Calculated properties

compound  space group  system  method  remark  result
GePtSiSnSr  P4mm, no. 99  periodic 2/2 multilayer  PBEsol  -  electronic density of states near the Fermi level (within about 0.4 eV) 0.290 states/eV per atom
Ta2Zr2In2AlGa  P4mm  3 + 3 superlattice  WC  doubtful: differences from other cells or methods may come from unequal k-meshes, smearings or other settings  electronic density of states near the Fermi level (within about 0.4 eV) 0.471 states/eV per atom
Co₄CuNiRu₆  P3m1, no. 156  periodic 1/1 multilayer  r²SCAN  -  electronic density of states near the Fermi level (within about 0.4 eV) 0.824 states/eV per atom; spin polarization around the Fermi energy -30.52 %; maximum atom-resolved spin moment 1.948 μ_B
Co₂Fe₄GeSi  P-4m2, no. 115  periodic 1/1 multilayer  r²SCAN  -  electronic density of states near the Fermi level (within about 0.4 eV) 0.576 states/eV per atom; spin polarization around the Fermi energy -22.38 %; maximum atom-resolved spin moment 2.826 μ_B
Mo₃Ta  Fm-3m, no. 225  -  PBEsol  -  electronic density of states near the Fermi level (within about 0.4 eV) 0.499 states/eV per atom
Al₂CuTi₂  I4mm, no. 107  -  LAK  -  electronic density of states near the Fermi level (within about 0.4 eV) 0.629 states/eV per atom
Hf₄N₂TiZr  Cmmm, no. 65  periodic 1/1 multilayer  PBEsol  -  electronic density of states near the Fermi level (within about 0.4 eV) 0.597 states/eV per atom
IrRhSi₂  P2₁/m, no. 11  periodic 1/1 multilayer  SG4  -  electronic density of states near the Fermi level (within about 0.4 eV) 0.317 states/eV per atom